HfS2 (P-3m1) with Br on 5.56% of the S sites (1.7×10²¹ cm⁻³), bulk layered crystal, periodic array of neutral dopants, at the undoped r2SCAN+rVV10 lattice, no spin-orbit coupling / LAK on r2SCAN+rVV10 geometries (remark: not checked against measurements) / dopant scattering potential for electrons (rms matrix element times cell volume, between states 0.76 Å⁻¹ apart and 0.17 eV from the band edge): 21 eV Å³
a single Pd adatom at an A step (with a square microfacet) of Ni(111) / transition-state theory on RPBE (remark: the same calculation in r2SCAN+rVV10 missed its lab check on barriers) / rate per path of descending the step by a hop (25 °C): 190 s⁻¹ / rate per path of descending the step by a hop (100 °C): 19000 s⁻¹ / rate per path of descending the step by a hop (250 °C): 3.6e+06 s⁻¹ / rate per path of descending the step by a hop (400 °C): 6.5e+07 s⁻¹
second intermediate in the aqueous cleavage of the Ge-N bond of GeF3-NHGe(OH)3 (a cluster model of the oxidised surface of a nitride of Ge) by HF, 3 further explicit waters, etchant at 1 mol/L, associative path; at this point: adduct / B3LYP-D4/C-PCM / Ge-N distance (bond to the leaving group): 1.922 Å / Ge-O distance (new bond): 1.938 Å / angle between the new bond and the bond to the leaving group: 92 degrees
cubic diindium trioxide, Zr on the In site next to F at an interstitial site, charge +1, spin 1/2, on the In site with 6 O at a mean 2.19 Å, about C1 symmetry, nucleus: In with 6 O at 2.11 to 2.33 Å, 2.33 Å from the atom with the most spin / r2SCAN on HSE06 geometries (remark: a lower, rearranged state exists; the isotropic part lacks core polarization) / isotropic ¹¹⁵In hyperfine coupling a: -41.9 MHz / axial ¹¹⁵In hyperfine coupling b (A∥ = a + 2b): -1.34 MHz
zinc atom replacing nickel at the Σ3 [11̄0](111) symmetric tilt grain boundary in NiAl of CsCl type, 0.57 nm² per solute atom / RPBE (remark: not checked against measurements; the fracture surfaces are metastable) / Rice-Wang change in the work of separation per solute atom (negative if embrittling) (solute left where the cleavage finds it): -0.81 eV
pristine (111) facet of Rh, ordered monolayer of the phosphonic acid C12H24F3O3P (R-PO(OH)2 → RPO3H* + ½ H2, R = 12,12,12-trifluorododecyl), 2-molecule cell, 4.6 molecules/nm² / rev-vdW-DF2 (remark: this kind of calculation missed its lab check; such changes were mostly too negative) / change in work function on coating: -0.19 eV
H interstitial near the a-SiO₂/β-Ga₂O₃(010) interface, on the a-SiO₂ side, 0.6 Å from interface 2, bonds: 1 O at charge +1, 1 Ga at charge -1 / HSE (remark: one site in one model; one charge is only metastable; this method missed its lab check) / transition level above valence band of β-Ga2O3 (+1/0): 6.29 eV / transition level below conduction band of β-Ga2O3 (+1/0): -2.09 eV / transition level above valence band of amorphous SiO2 (+1/0): 6.04 eV / transition level below conduction band of amorphous SiO2 (+1/0): 1.43 eV
In-Ga-O in the amorphous phase (In:Ga at. ratio 2:1), O atom (bonded to 4 In; 3.12 Å from the defect) at interstitial H (charge +1; as a hydroxyl; nearest metals In at 2.6 Å, In at 2.6 Å, In at 2.8 Å, Ga at 2.8 Å and Ga at 3.0 Å) / r²SCAN (remark: not checked against measurements; a learned potential made the glass; without the cell's charged background, about 0.2 eV higher per unit of positive charge; with the core hole its sign may differ) / initial-state O 1s binding-energy shift (relative to its element's mean in the defect-free film): 0.34 eV / initial-state O 1s binding-energy shift (relative to the same atom without the defect): 0.45 eV
the aqueous oxidation of the Ge-Ge bond of Ge(GeH3)(OH)F-GeH3 (a cluster model of germanium) by peracetic acid, 3 further explicit waters, etchant at 1 mol/L, multistep oxidation / PBE0-D3(BJ)/SMD//B3LYP-D4 (remark: this method missed its lab check) / Gibbs energy of the reactant complex relative to the separated reactants (25 °C): 15.5 kJ/mol / Gibbs energy of the first transition state relative to the separated reactants (Ge-O forms and 3 H transfers, 25 °C): 49.8 kJ/mol / Gibbs energy of the intermediate relative to the separated reactants (adduct, 25 °C): 43.2 kJ/mol / Gibbs energy of the second transition state relative to the separated reactants (Ge-O forms, Ge-Ge breaks, O-O breaks and H transfer, 25 °C): 85.5 kJ/mol / Gibbs energy of the product complex relative to the separated reactants (25 °C): -353.3 kJ/mol
single Mn adatom on monolayer MoTe₂ / rev-vdW-DF2 (remark: the same calculation in r2SCAN+rVV10 missed its lab check on metal adatoms; a closer site of lower spin may have been missed) / adsorption energy from the free atom (negative if bound): -0.704 eV
aqueous ZrF₃-OZr(OH)₃ + H₂O₂ reaction (Zr–O cleaved, etchant O–O bond preserved, ZrO₂ cluster model), with 3 extra explicit water molecules and 1 M etchant, route where the new group first attaches to the metal / ωB97M-V/SMD//B3LYP-D4 (remark: this method missed its lab check; the metal has fewer neighbors than in many solids, so may react far more easily than its film; the metal may hold too few waters; ωB97M-V's barriers on metals are below measured ones; forms with a further bridge, which can be much lower, were left out) / Gibbs energy barrier at 25 °C (largest rise from the reactants or any minimum reached first): 56.0 kJ/mol / log10 of the Eyring rate per bond in s⁻¹ (25 °C, 1 mol/L of etchant): 3.0
pristine Ir(111) slab, band of the C-C stretch of CH bonded to two C and Ru (mixed with the bend of CH bonded to two C and Ru; the lower in wavenumber of 2 such; 5 modes per cell) at the reacting site after the step Ru(EtCp)2 → C14H17Ru* + H* (Ru(EtCp)2 dissociates at a C-H bond of an ethyl's CH3), supercell cross-section 1.0 nm² / GGA-PBEsol (remark: the product may have lower forms) / mean length of the stretching bonds: 1.433 Å